wurtzite aluminum nitride, Hf-H pair (Hf$_\text{Al}$–H$_\text{i}$), -1 charge state, S = 1/2, symmetry close to C1
functional: PBEsol on HSE06 geometries
net spin on all the Al atoms: 0.39 electrons
net spin on all the H atoms: 0.00 electrons
net spin on all the Hf atoms: 0.25 electrons
net spin on all the N atoms: 0.35 electrons

sapphire (alumina), C-Y pair (C$_\text{Al}$–Y$_\text{Al}$), 0 charge state, S = 1/2, symmetry close to C1
functional: HSE06 hybrid DFT
net spin on all the Al atoms: 0.04 electrons
net spin on all the C atoms: 0.66 electrons
net spin on all the O atoms: 0.29 electrons
net spin on all the Y atoms: 0.01 electrons

HZO [Pc, monoclinic], Al-N pair (Al$_\text{Zr}$–N$_\text{O}$), polar o-phase, (001) planes stacked Hf/Zr/Hf/Zr, q = +1, spin state S = 1/2, O site with a first shell of 1 Hf + 2 Zr at d$_{avg}$ = 2.11 Å, local symmetry ~C1
functional: PBEsol on HSE06 geometries
net spin on all the Al atoms: 0.00 electrons
net spin on all the Hf atoms: 0.01 electrons
net spin on all the N atoms: 0.75 electrons
net spin on all the O atoms: 0.23 electrons
net spin on all the Zr atoms: 0.01 electrons